Calculated properties

AlSbO₄ (space group #13); r2SCAN with independent particles and G0W0's gap, where absorption reaches 1 per μm; photon energy at which absorption reaches 1 per μm 5.33 eV
NbTaLi₂O₆ (space group #146); r2SCAN with independent particles and HSE06's gap, where absorption reaches 1 per μm (remark: by direct transitions alone, 0.07 eV above the indirect gap); photon energy at which absorption reaches 1 per μm 5.23 eV
V₄Ta₂O₉ (space group #150); r2SCAN+U with independent particles and r2SCAN+U's gap, where absorption reaches 1 per μm (remark: by direct transitions alone, 0.05 eV above the indirect gap); photon energy at which absorption reaches 1 per μm 1.46 eV
CdCu₂GeTe₄ (space group #121); r2SCAN+rVV10 with independent particles and HSE06's gap, where absorption reaches 1 per μm (remark: by direct transitions alone, 0.08 eV above the indirect gap); photon energy at which absorption reaches 1 per μm 0.76 eV
NbAlO₃ (space group #187); r2SCAN+rVV10 with independent particles and HSE06's gap, where absorption reaches 1 per μm (remark: by direct transitions alone, 0.43 eV above the indirect gap); photon energy at which absorption reaches 1 per μm 2.62 eV
α-PbO2-type SnO2 (space group Pbcn); r2SCAN with independent particles and G0W0's gap, where absorption reaches 1 per μm; photon energy at which absorption reaches 1 per μm 3.73 eV
CdAg₂GeTe₂Se₂ (space group #5); r2SCAN with independent particles and HSE06's gap, where absorption reaches 1 per μm; photon energy at which absorption reaches 1 per μm 0.84 eV
CdCu₂GeTe₂Se₂ (space group #5); r2SCAN with independent particles and HSE06's gap, where absorption reaches 1 per μm; photon energy at which absorption reaches 1 per μm 1.03 eV
LuBi3O6 (space group Ia-3); r2SCAN with independent particles and HSE06's gap, where absorption reaches 1 per μm (remark: by direct transitions alone, 0.07 eV above the indirect gap); photon energy at which absorption reaches 1 per μm 3.59 eV
Y4Si3H4Br4F10 (space group P-1); r2SCAN with independent particles and HSE06's gap, where absorption reaches 1 per μm (remark: by direct transitions alone, 0.13 eV above the indirect gap); photon energy at which absorption reaches 1 per μm 3.24 eV
OsFeO₄ (space group #109); r2SCAN+U with independent particles and r2SCAN+U's gap, where absorption reaches 1 per μm (remark: by direct transitions alone, 0.48 eV above the indirect gap); photon energy at which absorption reaches 1 per μm 0.63 eV
cubic Sc2O3 (space group Ia-3), gap: HSE06, wavelength: 589, thickness: 500; r2SCAN with independent particles and HSE06's gap, where absorption reaches 1 per μm (remark: 0.56 eV above the gap); photon energy at which absorption reaches 1 per μm 6.29 eV
Ca3IrO6 (space group R-3); r2SCAN with independent particles and HSE06's gap, where absorption reaches 1 per μm; photon energy at which absorption reaches 1 per μm 2.31 eV
CrPdLiO₄ (space group #74), gap: own, wavelength: 589, thickness: 200; r2SCAN+U with independent particles and r2SCAN+U's gap, where absorption reaches 1 per μm (remark: 0.47 eV above the gap); photon energy at which absorption reaches 1 per μm 1.50 eV
V₃SrO₉ (space group #20); an independent-particle absorption spectrum (r2SCAN, shifted to HSE06's gap); photon energy at which absorption reaches 1 per μm 1.61 eV; long-wave birefringence by independent particles 0.717; spread of the onset of absorption between polarisations 0.17 eV; long-wave refractive index by independent particles 2.19; electronic permittivity by independent particles 4.80; limiting solar efficiency of a film 50 nm thick 15.7 %
ScAgP₂Se₆ (space group #163); an independent-particle absorption spectrum (r2SCAN+rVV10, shifted to HSE06's gap) (remark: by direct transitions alone, 0.11 eV above the indirect gap); photon energy at which absorption reaches 1 per μm 2.49 eV
VCrO₄ (space group #31), gap: HSE06, wavelength: 193, thickness: 500; r2SCAN+U with independent particles and HSE06's gap, where absorption reaches 1 per μm (remark: by direct transitions alone, 0.27 eV above the indirect gap); photon energy at which absorption reaches 1 per μm 2.03 eV
YInSiO4 (space group Pnma); r2SCAN with independent particles and HSE06's gap, where absorption reaches 1 per μm; photon energy at which absorption reaches 1 per μm 2.21 eV
K2CuCdSiAs3 (space group Pm); r2SCAN with independent particles and HSE06's gap, where absorption reaches 1 per μm (remark: 0.48 eV above the gap); photon energy at which absorption reaches 1 per μm 1.29 eV
ordered In₀.₅Al₀.₅Te (space group #160); r2SCAN+rVV10 with independent particles and HSE06's gap, where absorption reaches 1 per μm (remark: by direct transitions alone, 0.99 eV above the indirect gap); photon energy at which absorption reaches 1 per μm 2.24 eV
Nb₂CaO₄ (space group #57); r2SCAN with independent particles and HSE06's gap, where absorption reaches 1 per μm (remark: by direct transitions alone, 0.24 eV above the indirect gap); photon energy at which absorption reaches 1 per μm 2.38 eV
SnNb2O6 (space group C2/c); r2SCAN with independent particles and HSE06's gap, where absorption reaches 1 per μm (remark: by direct transitions alone, 0.13 eV above the indirect gap); photon energy at which absorption reaches 1 per μm 2.62 eV
AlAs₃Te₆ (space group #8), gap: HSE06, wavelength: 2000, thickness: 500; r2SCAN with independent particles and HSE06's gap, where absorption reaches 1 per μm (remark: by direct transitions alone, 0.40 eV above the indirect gap); photon energy at which absorption reaches 1 per μm 1.13 eV
Ti₃Mg₂O₈ (space group #2), gap: G0W0, wavelength: 589, thickness: 500; r2SCAN with independent particles and G0W0's gap, where absorption reaches 1 per μm (remark: by direct transitions alone, 0.17 eV above the indirect gap); photon energy at which absorption reaches 1 per μm 5.67 eV
V₂Ti₂BeMgO₈ (space group #4); r2SCAN+U with independent particles and r2SCAN+U's gap, where absorption reaches 1 per μm; photon energy at which absorption reaches 1 per μm 0.68 eV
Be2In2Si2O7 (space group Pc); r2SCAN with independent particles and HSE06's gap, where absorption reaches 1 per μm (remark: by direct transitions alone, 0.42 eV above the indirect gap); photon energy at which absorption reaches 1 per μm 3.38 eV
Ga2Ti6O13 (space group C2/m); r2SCAN with independent particles and HSE06's gap, where absorption reaches 1 per μm (remark: by direct transitions alone, 0.13 eV above the indirect gap); photon energy at which absorption reaches 1 per μm 2.85 eV
SnCu₂SiS₄ (space group #152), gap: HSE06, wavelength: 589, thickness: 500; r2SCAN with independent particles and HSE06's gap, where absorption reaches 1 per μm (remark: by direct transitions alone, 0.44 eV above the indirect gap); photon energy at which absorption reaches 1 per μm 2.72 eV
AuSr₂O₃ (space group #12); r2SCAN with independent particles and HSE06's gap, where absorption reaches 1 per μm (remark: by direct transitions alone, 0.05 eV above the indirect gap); photon energy at which absorption reaches 1 per μm 2.17 eV
Mo₂O₅ (space group #15), gap: HSE06, wavelength: 193, thickness: 500; r2SCAN+U with independent particles and HSE06's gap, where absorption reaches 1 per μm (remark: by direct transitions alone, 0.13 eV above the indirect gap); photon energy at which absorption reaches 1 per μm 1.16 eV
Ti₂Hf₂Cu₃Li₅O₁₂ (space group #5), gap: HSE06, wavelength: 589, thickness: 500; r2SCAN with independent particles and HSE06's gap, where absorption reaches 1 per μm (remark: by direct transitions alone, 0.14 eV above the indirect gap); photon energy at which absorption reaches 1 per μm 3.17 eV
NbZn₂LaN₄ (space group #152); r2SCAN with independent particles and HSE06's gap, where absorption reaches 1 per μm (remark: by direct transitions alone, 0.44 eV above the indirect gap); photon energy at which absorption reaches 1 per μm 3.36 eV